{"formula": "Ag2Rb2SeTe", "sg": "P-6m2", "case": "-1% biaxial strain in the (10-10) plane", "xc": "vdW-DF3-opt2", "energy relative to the unstrained cell [meV/atom]": 0.913, "mean in-plane stress, positive in tension [GPa]": -0.478}
{"formula": "RhBaO6I", "sg": "P312", "case": "+4.5% shear strain between [11-20] and [0001]", "xc": "GGA-PBEsol", "energy relative to the unstrained cell [meV/atom]": 3.142, "shear stress [GPa]": 1.415}